Simulation summary

- Nb2TaTi4C2N5 (No. 166): r2SCAN meta-GGA volume 10.2 Å3/atom
- Al2RuZr6 (11-21) (No. 189): r2SCAN meta-GGA surface formation energy 1.75 J/m^2
- BaTa2O6 (C2/m): r²SCANh (remark: without LO-TO splitting) ω_max(Γ) 864 cm^-1
- AgSr3HBrF3 (No. 44): r2SCAN meta-GGA ρ 4.52 g/cm3, energy above the convex hull of competing phases 111 meV per atom, crystal binding energy relative to isolated atoms 4.21 eV/atom
- Ag2TiC (001) (No. 139): r2SCAN meta-GGA surface formation energy 0.83 J/m^2
- Na2AuSb (Cmcm), temperature: 600, carriers: electrons, doping: 19: strained cells' stresses (r²SCAN+rVV10) longitudinal modulus C_L as entered in AMSET 52 GPa
- Cs9ScB4O12 (21-1) (No. 5): r2SCAN meta-GGA surface formation energy 0.19 J/m^2
- TaTi4N4 (310) (No. 87): r2SCAN meta-GGA vacuum work function 3.00 eV